Computed values

- H-covered Si₀.₇₅Ge₀.₂₅(001)-(2×1) under −1.0% epitaxial strain, commensurate with Si, reaction H(g) + H* → H2(g) (abstraction by a radical) at a surface Si atom, periodic surface cell, 2.36 nm²: RPBE//r²SCAN+rVV10 (remark: not checked against measurements; one random arrangement of the alloy) reaction energy after desorption of the gaseous product, relative to the separated reactants -1.22 eV, reaction energy excluding product desorption (separated reactants to adsorbed products) -1.21 eV, energy cost of desorbing the gaseous product from the surface -0.01 eV